Si-CH₃-capped amorphous SiO₂ with 4.1 groups per nm², one impact of a neutral 25 eV Ar atom, normal incidence, impact parameter 1.54 Å to O (3.2 Å below the top) and 1.40 Å to another O (5.8 Å below the top), slab at 0 K; r2SCAN molecular dynamics (remark: not checked against measurements; the total energy wasn't well conserved; one trajectory, not a mean; a learned potential made the glass); kinetic energy of the reflected Ar 1.96 eV; share of its energy that the reflected Ar keeps 7.8 %
surface obtained by adding 13.5 F atoms per nm² to pristine Si(100) with tilted dimers in p(2×2) order, one impact of a neutral 35 eV Ar atom, vertical incidence, aimed 0.1 Å from the highest Si, line passing 1.30 Å from an F at z = +0.8 Å and 1.50 Å from an F at z = +0.6 Å (z up from the top), slab 0 K; r2SCAN molecular dynamics (remark: not checked against measurements; one trajectory, not a mean); kinetic energy of the reflected Ar 2.25 eV; share of its energy that the reflected Ar keeps 6.4 %; exit angle of the reflected Ar (from the normal) 22 degrees; scattering angle of the reflected Ar (from its incident direction) 158 degrees
bare MgO(100), one impact of a neutral 25 eV Ar atom, incident along the normal, on a line that passes 0.62 Å from O at the top and 1.48 Å from Mg at the top, slab at 0 K; r2SCAN molecular dynamics (remark: not checked against measurements; the total energy wasn't well conserved; one trajectory, not a mean); kinetic energy of the reflected Ar 6.24 eV; share of its energy that the reflected Ar keeps 25.0 %
monolayer of WSe2, one impact of a neutral 35 eV Ar atom, incident along the normal, on a line that passes 0.51 Å from Se at the top and 1.48 Å from W 1.7 Å below the top, slab at 0 K; r2SCAN molecular dynamics (remark: not checked against measurements; one trajectory, not a mean); kinetic energy of the reflected Ar 9.33 eV; share of its energy that the reflected Ar keeps 26.7 %; exit angle of the reflected Ar (from the normal) 28 degrees; scattering angle of the reflected Ar (from its incident direction) 152 degrees; kinetic energy of the Se ejected from the back 0.67 eV; exit angle of the Se ejected from the back (from the normal) 21 degrees